First-principles data

Ti4Cu11Zn [Pm-3m] | DFT (r2SCAN) | shear modulus G: 49.9 GPa | elastic modulus (E): 135 GPa
YNbO4 [I41/amd] | DFT (r2SCAN) | shear modulus G: 44 GPa | elastic modulus (E): 120 GPa
CuPdO2 [I4_1/amd] | r2SCAN+U | shear modulus G: 33 GPa | elastic modulus (E): 94 GPa
La4Cr4O11 [Pm] | r2SCAN+U | shear modulus G: 85 GPa | elastic modulus (E): 217 GPa
FeCo3Ni2 [P-62m] | DFT (r2SCAN) | shear modulus G: 79 GPa | elastic modulus (E): 211 GPa
MgF2 [P-6m2] | DFT (r2SCAN) | shear modulus G: 30 GPa | elastic modulus (E): 79 GPa; vs measured: MgF2 (P42/mnm): shear modulus 53.9 GPa, Young's modulus 114 GPa (polycrystal)
V12Ni3Ga4N4S [R3] | DFT (r2SCAN) | shear modulus G: 131 GPa | elastic modulus (E): 331 GPa
Mn7Se8 [C2/m] | DFT-PBEsol | shear modulus G: 33 GPa | elastic modulus (E): 82 GPa
monoclinic GaAlO3 | DFT (r2SCAN) | shear modulus G: 96 GPa | elastic modulus (E): 246 GPa
FeSi2O6 [C2/c] | r2SCAN+U | shear modulus G: 27 GPa | elastic modulus (E): 66 GPa
Cd7CoCr22S40 [C2] | DFT (r2SCAN) | shear modulus G: 35 GPa | elastic modulus (E): 92 GPa
ZrCoNi4 [F-43m] | DFT (r2SCAN) | shear modulus G: 97 GPa | elastic modulus (E): 250 GPa
LiLa3HfTiO9 [P1] | DFT (r2SCAN) | shear modulus G: 70 GPa | elastic modulus (E): 175 GPa
NiAl2TiO6 [R3] | DFT (r2SCAN) | shear modulus G: 116 GPa | elastic modulus (E): 299 GPa
Re4Os5B [P-6m2] | DFT (LDA) | shear modulus G: 247 GPa | elastic modulus (E): 620 GPa
ZrSi2N4 [I-4] | DFT (r2SCAN) | shear modulus G: 68 GPa | elastic modulus (E): 175 GPa
Hf2Sn4Nb2O13 [P1] | DFT (r2SCAN) | shear modulus G: 56 GPa | elastic modulus (E): 141 GPa
BeB9O13(OH)3 [P1] | DFT (r2SCAN) | shear modulus G: 137 GPa | elastic modulus (E): 312 GPa
SrLaFe4Si4 [P4/mmm] | DFT (r2SCAN) | shear modulus G: 58 GPa | elastic modulus (E): 139 GPa
Mg2Fe2Re2O9 [P-3c1] | DFT (r2SCAN) | shear modulus G: 79 GPa | elastic modulus (E): 209 GPa
Ta2NiH3 [Cc] | DFT (r2SCAN) | shear modulus G: 96 GPa | elastic modulus (E): 251 GPa
AgTiF6 [C2] | r2SCAN+U | shear modulus G: 6 GPa | elastic modulus (E): 16 GPa
Mo(NH3)F6 [Cm] | r2SCAN+rVV10 | shear modulus G: 5 GPa | elastic modulus (E): 15 GPa
CaAl2F8 [P2_1/m] | DFT-PBEsol | shear modulus G: 48 GPa | elastic modulus (E): 109 GPa
FeNi [Fd-3m] | DFT-PBEsol | shear modulus G: 86 GPa | elastic modulus (E): 226 GPa
Mg3MoN4 [P-1] | DFT (r2SCAN) | shear modulus G: 114 GPa | elastic modulus (E): 272 GPa
La3RuIn [Pnma] | DFT (r2SCAN) | shear modulus G: 16 GPa | elastic modulus (E): 42 GPa
MnGe [P63/mmc] | DFT (r2SCAN) | shear modulus G: 40 GPa | elastic modulus (E): 105 GPa
Zr3Nb2Sn2Si [Fmm2] | DFT (r2SCAN) | shear modulus G: 70 GPa | elastic modulus (E): 180 GPa
Sr2AuHg [Fm-3m] | r2SCAN+rVV10 | shear modulus G: 17 GPa | elastic modulus (E): 45 GPa
ZrMn2Pd3 [P-3m1] | DFT (r2SCAN) | shear modulus G: 67 GPa | elastic modulus (E): 174 GPa
MgCuSn [F-43m] | DFT (r2SCAN) | shear modulus G: 39 GPa | elastic modulus (E): 100 GPa